Calculated properties

With LAK ΔSCF on r2SCAN geometries, we obtain for the metal atom (of those within 4 Å) whose 1s level changes most at an O vacancy (charge +2) in amorphous oxide of In and Ga in the atomic ratio 1:1 (remark: not checked against measurements; a learned potential made the glass; without the cell's charged background, about 0.2 eV higher per unit of positive charge; some sites include a lasting rearrangement of the glass) an average Ga 2p binding energy shift for 11 sites occupied by Ga, with respect to the Ga average in the defect-free film of 0.11 eV, a Ga 2p BE shift vs. the defect-free film's Ga mean (lowest of 11 Ga sites) of -0.70 eV, a Ga 2p chemical shift with respect to the average Ga 2p binding energy in the defect-free film, highest of 11 sites where that atom is gallium of 0.71 eV, a Ga 2p XPS binding-energy shift from the element's average in the defect-free film (mean over the 5 sites 4-fold coordinated by O) of 0.41 eV and a Ga 2p XPS binding-energy shift from the element's average in the defect-free film (mean over the 6 sites 5-fold coordinated by O) of -0.14 eV.
Calculations on a Ga atom (neighbours O at 1.88, 1.90, 1.94, 1.95 and 1.96 Å; nearest metal Ga at 2.91 Å; 2.62 Å from the defect) at interstitial H (charge +1; as a hydroxyl; nearest metals Ga at 2.3 Å, Ga at 2.5 Å, Ga at 2.6 Å, Ga at 2.7 Å and Ga at 2.9 Å) in amorphous In-Ga oxide (In:Ga = 1:5) with LAK ΔSCF on r2SCAN geometries (remark: not checked against measurements; a learned potential made the glass; without the cell's charged background, about 0.2 eV higher per unit of positive charge) yield a XPS chemical shift ΔE<sub>b</sub> of the Ga 2p level relative to its mean in the defect-free film of 0.21 eV.
With HSE06 ΔSCF on r2SCAN geometries, we obtain for the metal atom (of those within 4 Å) whose 1s level changes most at interstitial H (charge +1) in InGaZnO<sub>4</sub> quenched into the amorphous state at 270 K ps⁻¹ (remark: not checked against measurements; a learned potential made the glass; without the cell's charged background, about 0.2 eV higher per unit of positive charge; some sites include a lasting rearrangement of the glass) an average Ga 2p binding energy shift for 14 sites occupied by Ga, with respect to the Ga average in the defect-free film of 0.35 eV, a Ga 2p BE shift vs. the defect-free film's Ga mean (lowest of 14 Ga sites) of -0.12 eV, a Ga 2p chemical shift with respect to the average Ga 2p binding energy in the defect-free film, highest of 14 sites where that atom is gallium of 0.65 eV, a Ga 2p XPS binding-energy shift from the element's average in the defect-free film (mean over the 10 sites 4-fold coordinated by O) of 0.38 eV, a Ga 2p XPS binding-energy shift from the element's average in the defect-free film (mean over the 4 sites 5-fold coordinated by O) of 0.29 eV and an average Zn 2p binding energy shift for 13 sites occupied by Zn, with respect to the Zn average in the defect-free film of 0.45 eV.
With LAK ΔSCF on r2SCAN geometries, we obtain for a Ga atom (neighbours O at 1.86, 1.88, 1.90, 2.00 and 2.15 Å; nearest metal Ga at 2.96 Å; 2.19 Å from the defect) at an O vacancy (charge +2; the missing O was bonded to 3 In and 1 Ga; nearest metals In at 2.0 Å, In at 2.0 Å, Ga at 2.2 Å, In at 2.6 Å and Ga at 3.7 Å) in amorphous oxide of In and Ga in the atomic ratio 3:1 (remark: not checked against measurements; a learned potential made the glass; without the cell's charged background, about 0.2 eV higher per unit of positive charge) a XPS chemical shift ΔE<sub>b</sub> of the Ga 2p level relative to its mean in the defect-free film of 0.09 eV.
With r2SCAN ΔSCF, we obtain for a Ga atom (with a share of the trapped electrons; neighbours O at 1.86, 1.87 and 1.92 Å; nearest metal Zn at 2.62 Å; 1.54 Å from the defect) at an O vacancy (charge 0; the missing O was bonded to 2 Ga and 1 Zn; nearest metals Ga at 1.5 Å, Ga at 1.5 Å, Zn at 2.0 Å, Ga at 2.9 Å and Zn at 3.5 Å) in amorphous indium gallium zinc oxide with an atomic ratio of In:Ga:Zn = 1:3:2 (remark: not checked against measurements; a learned potential made the glass) a XPS chemical shift ΔE<sub>b</sub> of the Ga 2p level relative to its mean in the defect-free film of 0.07 eV.
With HSE06 ΔSCF on r2SCAN geometries, we obtain for the point defect Au<sub>i</sub> in GaN (charge +1, atom: Ga with 3 N at 1.87 to 2.05 Å, 1 Au at 2.26 Å and 2 Ga at 2.53 Å, part of the defect) (remark: such values missed their lab check, which had only other elements) a Ga 2p core-level shift (CLS) referenced to the ideal bulk crystal of 1.27 eV.
With r2SCAN ΔSCF, we obtain for the point defect Rh<sub>Ga</sub> in GaP (charge +2, atom: Ga with 4 P at 2.35 to 2.42 Å, 3.8 Å from the defect) (remark: such values missed their lab check, which had only other elements; one k-point can split like atoms by about 0.3 eV) a Ga 2p core-level shift (CLS) referenced to the ideal bulk crystal of 0.46 eV, an initial-state term of ΔE<sub>B</sub>(Ga 2p) (defective minus perfect crystal) of 0.53 eV and a final-state term of the Ga 2p CLS (referenced to the defect-free bulk) of -0.07 eV.
With HSE06 ΔSCF on r2SCAN geometries, we obtain for a Ga atom (with a share of the trapped electrons; neighbours O at 1.86, 1.92 and 2.08 Å; nearest metal Zn at 2.40 Å; 2.67 Å from the defect) at an O vacancy holding one H (charge -1; as H on metal; the missing O was bonded to 3 In and 1 Ga; nearest metals In at 2.2 Å, In at 2.6 Å, Ga at 2.7 Å, In at 2.8 Å and In at 3.3 Å) in amorphous indium gallium zinc oxide with an atomic ratio of In:Ga:Zn = 5:1:6 (remark: not checked against measurements; a learned potential made the glass; it may ionize in a larger cell; metals trap two of the electrons, and in HSE06 such forms are almost never as stable as charge +1; without the cell's charged background, about 0.2 eV higher per unit of positive charge) a XPS chemical shift ΔE<sub>b</sub> of the Ga 2p level relative to its mean in the defect-free film of -0.88 eV.
Calculations on a Ga atom (bonded to 1 H at 1.88 Å and 4 N at 1.97 to 2.02 Å; bonded to the added H; 3.9 Å into the Al0.25Ga0.75N from the interface at the N face (000-1) of Al0.25Ga0.75N) at interstitial H (charge -1; 4.5 Å into the Al0.25Ga0.75N from the interface at the N face (000-1) of Al0.25Ga0.75N) in a stack of Al<sub>0.25</sub>Ga<sub>0.75</sub>N capped with SiO<sub>2</sub> on its polar surfaces with r2SCAN ΔSCF on HSE06 geometries (remark: atoms' shifts narrowly missed their lab check; one small model of the interface) yield a defect-induced shift in the Ga 2p binding energy of the same atom of -0.67 eV.
Calculations on a Ga atom (bonded to 1 O at 1.89 Å, 1 Cl at 2.26 Å and 2 As at 2.45 to 2.53 Å; bonded to the added Cl; 0.6 Å into the In0.5Ga0.5As from the interface) at a Ga dangling bond (backed by two As and one O) with added Cl (charge 0; 0.1 Å into the In0.5Ga0.5As from the interface) in a stack of Al2O3 on cation-terminated In0.5Ga0.5As(001) with PBEsol ΔSCF on HSE06 geometries (remark: atoms' shifts narrowly missed their lab check; one small model of the interface; the alloy is an ordered stand-in) yield a ΔE<sub>B</sub>(Ga 2p) with respect to the mean E<sub>B</sub> inside the In<sub>0.5</sub>Ga<sub>0.5</sub>As without the defect of 0.40 eV, a ΔE<sub>init</sub>(Ga 2p) relative to the mean binding energy inside defect-free In<sub>0.5</sub>Ga<sub>0.5</sub>As of -0.07 eV and a Ga 2p final-state shift vs. the average peak position in the interior of the pristine In<sub>0.5</sub>Ga<sub>0.5</sub>As of 0.47 eV.
Calculations on a Ga atom (with a share of the trapped electrons; neighbours O at 1.87, 1.89 and 1.92 Å; nearest metal Ga at 2.46 Å; 1.53 Å from the defect) at an O vacancy (charge 0; the missing O was bonded to 3 Ga; nearest metals Ga at 1.4 Å, Ga at 1.5 Å, Ga at 2.8 Å, Ga at 3.2 Å and Ga at 3.3 Å) in Ga<sub>2</sub>O<sub>3</sub> in the amorphous phase with LAK ΔSCF on r2SCAN geometries (remark: not checked against measurements; a learned potential made the glass) yield a XPS chemical shift ΔE<sub>b</sub> of the Ga 2p level relative to its mean in the defect-free film of -0.58 eV.
With LAK ΔSCF on r2SCAN geometries, we obtain for a Ga atom (with a share of the trapped electrons; neighbours O at 1.93, 1.94, 1.97 and 2.06 Å; nearest metal In at 2.72 Å; 1.79 Å from the defect) at an O vacancy with one H 3.3 Å away (charge -1; as H on metal; the missing O was bonded to 2 Ga and 1 Zn; the metals nearest to the vacant site are In at 1.5 Å, Ga at 1.8 Å, Zn at 2.1 Å, In at 3.2 Å and Ga at 3.3 Å) in amorphous In-Ga-Zn oxide (In:Ga:Zn = 1:2:1) (remark: not checked against measurements; a learned potential made the glass; metals trap two of the electrons, and in HSE06 such forms are almost never as stable as charge +1; without the cell's charged background, about 0.2 eV higher per unit of positive charge) a XPS chemical shift ΔE<sub>b</sub> of the Ga 2p level relative to its mean in the defect-free film of -0.64 eV.
Calculations on a Ga atom (neighbours O at 1.82, 1.82, 1.90 and 1.95 Å; nearest metal Ga at 2.79 Å; 1.64 Å from the defect) at an O vacancy (charge +2; the missing O was bonded to 2 In, 1 Ga and 1 Zn; nearest metals Ga at 1.6 Å, Zn at 1.9 Å, In at 2.5 Å, In at 2.7 Å and In at 3.3 Å) in amorphous indium gallium zinc oxide with an atomic ratio of In:Ga:Zn = 2:1:2 with LAK ΔSCF on r2SCAN geometries (remark: not checked against measurements; a learned potential made the glass; includes a lasting rearrangement of the glass; without the cell's charged background, about 0.2 eV higher per unit of positive charge) yield a XPS chemical shift ΔE<sub>b</sub> of the Ga 2p level relative to its mean in the defect-free film of 0.58 eV.
With PBEsol ΔSCF on HSE06 geometries, we obtain for a Ga atom (bonded to 4 O at 1.81 to 1.89 Å; 2.2 Å from the defect's centre; 4.4 Å into the amorphous InGaZnO4 from the interface) at a Ga vacancy with added 2 H (charge -1; 2.4 Å into the amorphous InGaZnO4 from the interface) in a stack of bilayer of a-SiO<sub>2</sub> on top of a-InGaZnO<sub>4</sub> (remark: atoms' shifts narrowly missed their lab check; one small model of the interface; includes a wider rearrangement of the stack; atoms move off their sites) a Ga 2p core-electron binding energy shift (ΔCEBE), zeroed at the interior average of the amorphous InGaZnO<sub>4</sub> film without the defect of 0.02 eV, a Ga 2p initial-state shift with respect to the average binding energy in the interior of the amorphous InGaZnO<sub>4</sub> without the defect of -0.07 eV and a core-hole screening part of the gallium 2p XPS peak shift from the mean position inside the defect-free amorphous InGaZnO<sub>4</sub> layer of 0.09 eV.
Calculations on a Ga atom (bonded to 3 N at 1.86 to 1.87 Å; 2.4 Å from the defect's centre; 6.0 Å into the GaN from the interface at the Ga face (0001) of GaN) at an N vacancy (charge +3; 6.2 Å into the GaN from the interface at the N face (000-1) of GaN) in a stack of pseudomorphic Al0.25Ga0.75N on GaN(0001) with HSE06 ΔSCF (remark: atoms' shifts narrowly missed their lab check; one small model of the interface; the alloy is an ordered stand-in) yield a ΔE<sub>B</sub>(Ga 2p) with respect to the mean E<sub>B</sub> inside the GaN without the defect of 1.96 eV.
With r2SCAN ΔSCF, we obtain for a Ga<sub>Zr</sub>-Ga<sub>Zr</sub> pair in m-ZrO<sub>2</sub> (charge -2, atom: Ga with 5 O at 1.92 to 2.06 Å, part of the defect) (remark: such values missed their lab check, which had only other elements) a Ga 2p XPS chemical shift vs. Ga on the Zr site (q = -1) of -0.11 eV, an initial-state term of ΔE<sub>B</sub>(Ga 2p) (reference: Ga on the Zr site, defect charge -1) of -0.11 eV and a core-hole screening contribution to the Ga 2p binding-energy shift with respect to substitutional Ga_Zr with charge -1 of 0.00 eV.
With LAK ΔSCF on r2SCAN geometries, we obtain for a Ga atom (neighbours O at 1.85, 1.92, 1.93, 1.93 and 2.07 Å; nearest metal Ga at 2.88 Å; 2.37 Å from the defect) at interstitial H (charge +1; as a hydroxyl; nearest metals Zn at 2.4 Å, Ga at 2.4 Å, Ga at 2.5 Å, Zn at 2.6 Å and Ga at 2.7 Å) in amorphous oxide of Ga and Zn in the atomic ratio 2:1 (remark: not checked against measurements; a learned potential made the glass; without the cell's charged background, about 0.2 eV higher per unit of positive charge) a XPS chemical shift ΔE<sub>b</sub> of the Ga 2p level relative to its mean in the defect-free film of 0.00 eV.
With LAK ΔSCF on r2SCAN geometries, we obtain for a Ga atom (neighbours O at 1.81, 1.82 and 1.85 Å; H at 1.64 Å; nearest metal Zn at 2.90 Å; 1.64 Å from the defect) at an O vacancy holding two H (charge 0; as two H on metals; the missing O was bonded to 1 Ga and 3 Zn; nearest metals Ga at 1.6 Å, Zn at 2.1 Å, Zn at 2.2 Å, Zn at 3.0 Å and Zn at 3.5 Å) in amorphous oxide of Ga and Zn in the atomic ratio 1:5 (remark: not checked against measurements; a learned potential made the glass; includes a lasting rearrangement of the glass) a XPS chemical shift ΔE<sub>b</sub> of the Ga 2p level relative to its mean in the defect-free film of -0.06 eV.
With PBEsol ΔSCF on HSE06 geometries, we obtain for a Ga atom (bonded to 1 O at 1.89 Å and 3 N at 1.93 to 1.95 Å; bonded to the added O; 0.9 Å into the GaN from the interface at the Ga face (0001) of GaN) at a Ga dangling bond (backed by three N) with added OH (charge 0; 0.2 Å into the amorphous Al2SiO5 from the interface at the Ga face (0001) of GaN) in a stack of Al<sub>2</sub>SiO<sub>5</sub> layer on the (0001) surface of GaN (remark: atoms' shifts narrowly missed their lab check; one small model of the interface) a ΔE<sub>B</sub>(Ga 2p) with respect to the mean E<sub>B</sub> inside the GaN without the defect of 0.42 eV, a ΔE<sub>init</sub>(Ga 2p) relative to the mean binding energy inside defect-free GaN of 0.13 eV and a Ga 2p final-state shift vs. the average peak position in the interior of the pristine GaN of 0.29 eV.
Calculations on a Ga atom (neighbours O at 1.89, 1.96, 1.98 and 2.08 Å; H at 1.63 Å; nearest metal Ga at 2.96 Å; 1.63 Å from the defect) at an O vacancy with one H 3.9 Å away (charge -1; as H on metal; the missing O was bonded to 1 Ga and 3 Zn; the metals nearest to the vacant site are Zn at 1.5 Å, Zn at 1.6 Å, Zn at 1.8 Å, Zn at 2.0 Å and Zn at 3.3 Å) in amorphous oxide of Ga and Zn in the atomic ratio 1:2 with LAK ΔSCF on r2SCAN geometries (remark: not checked against measurements; a learned potential made the glass; metals trap two of the electrons, and in HSE06 such forms are almost never as stable as charge +1; without the cell's charged background, about 0.2 eV higher per unit of positive charge) yield a XPS chemical shift ΔE<sub>b</sub> of the Ga 2p level relative to its mean in the defect-free film of 0.05 eV.
Calculations on a Ga atom (bonded to 4 O at 1.84 to 1.90 Å; 2.0 Å from the defect's centre; 1.8 Å into the amorphous InGa3Zn2O8 from the interface) at C on O's site with added H (charge +7; 2.9 Å into the amorphous InGa3Zn2O8 from the interface) in a stack of bilayer of a-HfO<sub>2</sub> on top of a-InGa<sub>3</sub>Zn<sub>2</sub>O<sub>8</sub> with PBEsol ΔSCF on HSE06 geometries (remark: atoms' shifts narrowly missed their lab check; one small model of the interface; includes a wider rearrangement of the stack; an unsure alignment; atoms move off their sites) yield a Ga 2p core-electron binding energy shift (ΔCEBE), zeroed at the interior average of the amorphous InGa<sub>3</sub>Zn<sub>2</sub>O<sub>8</sub> film without the defect of 1.30 eV, a Ga 2p initial-state shift with respect to the average binding energy in the interior of the amorphous InGa<sub>3</sub>Zn<sub>2</sub>O<sub>8</sub> without the defect of 1.24 eV and a core-hole screening part of the gallium 2p XPS peak shift from the mean position inside the defect-free amorphous InGa<sub>3</sub>Zn<sub>2</sub>O<sub>8</sub> layer of 0.06 eV.
With PBEsol ΔSCF on r2SCAN geometries, we obtain for a N<sub>As</sub>-Be<sub>Ga</sub> pair in GaAs (charge -1, atom: Ga with 1 N at 2.06 Å and 3 As at 2.51 to 2.53 Å, 2.1 Å from the defect) (remark: such values missed their lab check, which had only other elements; one k-point can split like atoms by about 0.3 eV) a Ga 2p core-level shift (CLS) referenced to the ideal bulk crystal of 0.05 eV.
Calculations on a Ga atom (bonded to 5 O at 1.85 to 2.09 Å; 2.2 Å from the defect's centre; 3.2 Å into the amorphous InGaZnO4 from the interface) at interstitial H (charge +1; 1.0 Å into the amorphous InGaZnO4 from the interface) in a stack of bilayer of a-HfO<sub>2</sub> on top of a-InGaZnO<sub>4</sub> with PBEsol ΔSCF on HSE06 geometries (remark: atoms' shifts narrowly missed their lab check; one small model of the interface) yield a Ga 2p core-electron binding energy shift (ΔCEBE), zeroed at the interior average of the amorphous InGaZnO<sub>4</sub> film without the defect of 0.11 eV, a Ga 2p initial-state shift with respect to the average binding energy in the interior of the amorphous InGaZnO<sub>4</sub> without the defect of 0.02 eV and a core-hole screening part of the gallium 2p XPS peak shift from the mean position inside the defect-free amorphous InGaZnO<sub>4</sub> layer of 0.09 eV.
Calculations on a metal with a share of the trapped electrons at an O vacancy holding one H (charge -1; with two electrons trapped on metals) in amorphous indium gallium zinc oxide with an atomic ratio of In:Ga:Zn = 2:1:3 with HSE06 ΔSCF on r2SCAN geometries (remark: not checked against measurements; a learned potential made the glass; without the cell's charged background, about 0.2 eV higher per unit of positive charge; most sites may ionize in a larger cell; some sites include a lasting rearrangement of the glass; most sites are probably less stable than at charge +1) yield an average Ga 2p binding energy shift for 6 sites occupied by Ga, with respect to the Ga average in the defect-free film of -0.66 eV, a Ga 2p BE shift vs. the defect-free film's Ga mean (lowest of 6 Ga sites) of -1.02 eV and a Ga 2p chemical shift with respect to the average Ga 2p binding energy in the defect-free film, highest of 6 sites where that atom is gallium of -0.24 eV.
Calculations on a Ga atom (with a share of the trapped electrons; neighbours O at 1.88, 1.89 and 1.96 Å; nearest metal Ga at 2.39 Å; 1.73 Å from the defect) at an O vacancy with one H 3.7 Å away (charge -1; as H on metal; the missing O was bonded to 1 Ga and 3 Zn; the metals nearest to the vacant site are Ga at 1.3 Å, Ga at 1.7 Å, Zn at 2.3 Å, Zn at 3.3 Å and Zn at 3.4 Å) in amorphous indium gallium zinc oxide with an atomic ratio of In:Ga:Zn = 1:3:6 with HSE06 ΔSCF on r2SCAN geometries (remark: not checked against measurements; a learned potential made the glass; metals trap two of the electrons, and in HSE06 such forms are almost never as stable as charge +1; without the cell's charged background, about 0.2 eV higher per unit of positive charge) yield a XPS chemical shift ΔE<sub>b</sub> of the Ga 2p level relative to its mean in the defect-free film of -0.18 eV.
With LAK ΔSCF on r2SCAN geometries, we obtain for a metal with a share of the trapped electrons at an O vacancy (charge 0) in amorphous In-Ga oxide (In:Ga = 1:2) (remark: not checked against measurements; a learned potential made the glass; some sites may ionize in a larger cell; some sites include a lasting rearrangement of the glass) an average Ga 2p binding energy shift for 38 sites occupied by Ga, with respect to the Ga average in the defect-free film of -0.40 eV, a Ga 2p BE shift vs. the defect-free film's Ga mean (lowest of 38 Ga sites) of -1.15 eV, a Ga 2p chemical shift with respect to the average Ga 2p binding energy in the defect-free film, highest of 38 sites where that atom is gallium of 0.17 eV, a dispersion (1 s.d.) of gallium 2p core-level shifts among the 38 such sites occupied by gallium of 0.28 eV, a Ga 2p XPS binding-energy shift from the element's average in the defect-free film (mean over the 32 sites 3-fold coordinated by O) of -0.40 eV and a Ga 2p XPS binding-energy shift from the element's average in the defect-free film (mean over the 6 sites 4-fold coordinated by O) of -0.38 eV.
Calculations on a Ga atom (neighbours O at 1.82, 1.91 and 1.95 Å; H at 1.57 Å; nearest metal Zn at 2.97 Å; 1.57 Å from the defect) at an O vacancy with one H 2.7 Å away (charge -1; as H on metal; the missing O was bonded to 1 In, 1 Ga and 1 Zn; the metals nearest to the vacant site are Zn at 1.8 Å, In at 1.8 Å, In at 2.8 Å, In at 2.9 Å and Ga at 3.1 Å) in amorphous indium gallium zinc oxide with an atomic ratio of In:Ga:Zn = 4:2:3 with r2SCAN ΔSCF (remark: not checked against measurements; a learned potential made the glass; metals trap two of the electrons, and in HSE06 such forms are almost never as stable as charge +1; without the cell's charged background, about 0.2 eV higher per unit of positive charge) yield a XPS chemical shift ΔE<sub>b</sub> of the Ga 2p level relative to its mean in the defect-free film of 0.07 eV.
Calculations on a Ga atom (neighbours O at 1.82, 1.86, 1.89 and 1.94 Å; nearest metal In at 3.01 Å; 1.73 Å from the defect) at an O vacancy (charge +2; the missing O was bonded to 3 Ga; nearest metals Ga at 1.7 Å, Ga at 2.3 Å, Ga at 2.3 Å, Ga at 3.4 Å and Ga at 3.6 Å) in amorphous indium gallium zinc oxide with an atomic ratio of In:Ga:Zn = 1:4:1 with r2SCAN ΔSCF (remark: not checked against measurements; a learned potential made the glass; without the cell's charged background, about 0.2 eV higher per unit of positive charge) yield a XPS chemical shift ΔE<sub>b</sub> of the Ga 2p level relative to its mean in the defect-free film of 0.37 eV.
Calculations on a Ga atom (with a share of the trapped electrons; neighbours O at 1.85, 1.87 and 1.96 Å; nearest metal In at 2.70 Å; 1.87 Å from the defect) at an O vacancy holding one H (charge -1; as H on metal; the missing O was bonded to 3 In and 1 Ga; nearest metals In at 1.8 Å, Ga at 1.9 Å, In at 2.4 Å, In at 2.8 Å and In at 3.4 Å) in amorphous indium gallium zinc oxide with an atomic ratio of In:Ga:Zn = 10:1:1 with HSE06 ΔSCF on r2SCAN geometries (remark: not checked against measurements; a learned potential made the glass; it may ionize in a larger cell; metals trap two of the electrons, and in HSE06 such forms are almost never as stable as charge +1; without the cell's charged background, about 0.2 eV higher per unit of positive charge) yield a XPS chemical shift ΔE<sub>b</sub> of the Ga 2p level relative to its mean in the defect-free film of -0.56 eV.
With r2SCAN ΔSCF on HSE06 geometries, we obtain for a Ga atom (bonded to 1 H at 1.80 Å and 4 N at 1.98 to 2.03 Å; bonded to the added H; 4.0 Å into the GaN from the interface at the N face (000-1) of GaN) at interstitial H (charge -1; 4.7 Å into the GaN from the interface at the N face (000-1) of GaN) in a stack of Si3N4 on the polar faces of GaN (remark: atoms' shifts narrowly missed their lab check; one small model of the interface) a defect-induced shift in the Ga 2p binding energy of the same atom of -0.73 eV.
With r2SCAN ΔSCF on HSE06 geometries, we obtain for a Ga atom (bonded to 2 N at 1.95 to 1.99 Å and 1 O at 2.22 Å; bonded to the added O; 0.6 Å into the GaN from the interface at the Ga face (0001) of GaN) at an N vacancy with added O (charge 0; spin moment 1 μB; 1.4 Å into the GaN from the interface at the Ga face (0001) of GaN) in a stack of SiO2 on the polar faces of GaN (remark: atoms' shifts narrowly missed their lab check; one small model of the interface; the mean of any spin-split line) a defect-induced shift in the Ga 2p binding energy of the same atom of -0.37 eV.
With HSE06 ΔSCF on r2SCAN geometries, we obtain for a Ga atom (neighbours O at 1.81, 1.82, 1.85 and 1.88 Å; nearest metal Ga at 2.93 Å) in amorphous indium gallium zinc oxide with an atomic ratio of In:Ga:Zn = 3:2:1 (defect-free, quenched sample 4) (remark: not checked against measurements; a learned potential made the glass) a XPS chemical shift ΔE<sub>b</sub> of the Ga 2p level relative to its mean in the defect-free film of -0.04 eV.